Calculations on Ti2Cu2Al11Ga (#1) (distant dopant pair) with r2SCAN yield a shortest Ga–Ga distance of 4.768 Å.
With r2SCAN, we obtain for Y4Nb2Ir8GaSi5 (#35) (distant dopant pair) a shortest Ga–Ga distance of 5.805 Å.